* metathesis reaction Co(CH$_2$CHCH$_2$)(CO)$_3$ + SiH$_2$Cl$_2$ → CoH(CO)$_3$ + SiHCl$_2$CH$_2$CHCH$_2$ in the gas phase: ωB97M-V//ωB97X-D3(BJ) (remark: not checked against measurements) H(products) − H(reactants) at 298 K 46.5 kJ/mol, Gibbs free energy of the products relative to the reactants at 100 °C and 1 bar 33.5 kJ/mol, Gibbs free energy of the products relative to the reactants at 200 °C and 1 bar 30.2 kJ/mol, Gibbs free energy of the products relative to the reactants at 300 °C and 1 bar 27.0 kJ/mol, Gibbs free energy of the products relative to the reactants at 400 °C and 1 bar 23.7 kJ/mol
* gas-phase dissociation nPrSH⁺ → CH3CH2CH2S + H⁺, parent molecule: 1-propanethiol: ωB97M-V//ωB97X-D3(BJ) (remark: not checked against measurements) 0 K dissociation energy 8.04 eV
* dissociation of adsorbed SiHN(CH$_3$)$_2$ to adsorbed N(CH$_3$)$_2$ and SiH on Si-terminated TiSi(210) (lattice constants b < c < a): rev-vdW-DF2 (remark: not checked against measurements) reaction energy E$_{rxn}$, non-interacting separate adsorbates 0.56 eV
* RuAl [Pm-3m], Li migration by the vacancy mechanism, on Ru's site, paired with a vacancy of Ru, rich limits set by the pure elements or spontaneous vacancies, ignoring other compounds: PBEsol on r2SCAN geometries (remark: the same calculation in r2SCAN missed its lab check; an upper bound; diffusion in real samples may be far faster) activation energy of diffusion with equilibrium vacancies, Ru-rich 3.94 eV, activation energy of diffusion with equilibrium vacancies, Al-rich 2.69 eV